First-principles data

Task: estimate the r²SCAN result for triclinic Mg2Ta2O5 (P-1, No. 2).
Answer: V/N 11 Å^3/atom